Calculated properties

intermetallic Pr2Co2Al (Immm) by PBEsol+DMFT at 600 K with a fixed double counting, paramagnetic (remark: 4f levels left out; 4f moments left out) → charge gap of the paramagnetic DMFT solution 0.0 eV, DMFT quasiparticle mass enhancement m*/mb 1.50, γ_DMFT per f.u. 25.8 mJ/(mol K²), maximum root-mean-square z component of the instantaneous local moment in DMFT 1.50 μB, DMFT long-time local moment along one axis in the paramagnetic state, maximum over sites 0.40 μB
intermetallic ZrTiMoMn3 (P63mc), double counting: fixed, bands: pbesol, kelvin: 600 by PBEsol+DMFT at 600 K with a fixed double counting, paramagnetic → charge gap of the paramagnetic DMFT solution 0.0 eV, DMFT quasiparticle mass enhancement m*/mb 2.05, γ_DMFT per f.u. 48.2 mJ/(mol K²), DMFT long-time local moment along one axis in the paramagnetic state, maximum over sites 1.16 μB, maximum root-mean-square z component of the instantaneous local moment in DMFT 2.40 μB
MgTi3O6 (Ia-3), double counting: following, bands: r2scan, kelvin: 600 by r²SCAN+DMFT at 600 K, paramagnetic → charge gap of the paramagnetic DMFT solution 0.0 eV
LuFe2GeC (Cmcm), double counting: fixed, bands: pbesol, kelvin: 600 by PBEsol+DMFT at 600 K with a fixed double counting, paramagnetic → charge gap of the paramagnetic DMFT solution 0.0 eV, DMFT quasiparticle mass enhancement m*/mb 2.14, γ_DMFT per f.u. 35.2 mJ/(mol K²), DMFT long-time local moment along one axis in the paramagnetic state, maximum over sites 0.74 μB, maximum root-mean-square z component of the instantaneous local moment in DMFT 1.87 μB
LiFeTe2 (P-3m1), double counting: fixed, bands: pbesol, kelvin: 600 by PBEsol+DMFT at 600 K with a fixed double counting, paramagnetic → charge gap of the paramagnetic DMFT solution 0.0 eV, DMFT long-time local moment along one axis in the paramagnetic state, maximum over sites 2.62 μB, maximum root-mean-square z component of the instantaneous local moment in DMFT 2.83 μB
intermetallic TiW3Fe4 (Im-3m), double counting: fixed, bands: r2scan, kelvin: 600 by r²SCAN+DMFT at 600 K with a fixed double counting, paramagnetic → charge gap of the paramagnetic DMFT solution 0.0 eV
intermetallic Fe11Co2Pd3 (Pm-3m), double counting: fixed, bands: r2scan, kelvin: 600 by r²SCAN+DMFT at 600 K with a fixed double counting, paramagnetic → charge gap of the paramagnetic DMFT solution 0.0 eV, DMFT long-time local moment along one axis in the paramagnetic state, maximum over sites 2.46 μB, maximum root-mean-square z component of the instantaneous local moment in DMFT 2.71 μB
intermetallic Cr3Ru4Zn (Im-3m), j: 0.55, double counting: fixed, bands: pbesol, kelvin: 600 by PBEsol+DMFT at 600 K with J = 0.55 eV and a fixed double counting, paramagnetic → charge gap of the paramagnetic DMFT solution 0.0 eV, DMFT quasiparticle mass enhancement m*/mb 1.61, γ_DMFT per f.u. 47.9 mJ/(mol K²), DMFT long-time local moment along one axis in the paramagnetic state, maximum over sites 0.87 μB, maximum root-mean-square z component of the instantaneous local moment in DMFT 2.11 μB